slab model of the antipolar orthorhombic Pbca ZrO2 (100) surface (free-standing, 6 cation layers), indexed with a = 10.1 Å, b = 5.3 Å, c = 5.1 Å, coverage of 1 HCl per 27 Å² on each surface | PBEsol on r2SCAN+rVV10 geometries (remark: not checked against measurements; the bare film is only metastable) | [E(slab + n HCl) − E(bare slab) − n E(HCl)]/n -1.890 eV